Computed values

BaPdSi2 [Pmmn] | r2SCAN meta-GGA | L* 71 | CIELAB a* (+ red, − green) 1 | b* 1 | CIE 1976 a,b chroma 1
TaSe2S [Cmcm] | r²SCAN+rVV10 | L* 61 | CIELAB a* (+ red, − green) 2 | b* -5 | CIE 1976 a,b chroma 5
half-Heusler GdPtBi | r²SCAN+rVV10 | L* 76 | CIELAB a* (+ red, − green) -5 | b* 5 | CIE 1976 a,b chroma 7
La4PSe3 [Cmmm] | r²SCAN+rVV10 | L* 43 | CIELAB a* (+ red, − green) -4 | b* -16 | CIE 1976 a,b chroma 17